Simulation summary

[r2SCAN+rVV10] CsCmPo₂ (space group R3̄m, #166): n(Po 6p) per atom summed over filled states = 4.7, mean energy of the filled polonium 6p states measured from the valence band edge = -1.56 eV
[r2SCAN+rVV10] Sc4SbTe3 (space group Cmmm): n(Sc 3d) per atom summed over filled states = 2.0, occupied Sc 3d band center relative to the Fermi level = -2.82 eV, n(Sb 5s) per atom summed over filled states = 1.6, occupied Sb 5s band center relative to the Fermi level = -10.29 eV, n(Sb 5p) per atom summed over filled states = 4.0, occupied Sb 5p band center relative to the Fermi level = -3.32 eV
[DFT (r2SCAN)] MnCoGa2 (space group I4/mmm): n(Ga 4p) per atom summed over filled states = 2.5, occupied Ga 4p band center relative to the Fermi level = -4.38 eV
[r2SCAN+rVV10] C₁₁H₁₀CrO₃ (space group P2₁/m, #11): n(Cr 3d) per atom summed over filled states = 5.2, mean energy of the filled chromium 3d states measured from the valence band edge = -1.36 eV, n(H 1s) per atom summed over filled states = 0.7, mean energy of the filled hydrogen 1s states measured from the valence band edge = -5.77 eV, n(C 2p) per atom summed over filled states = 2.7, mean energy of the filled carbon 2p states measured from the valence band edge = -5.42 eV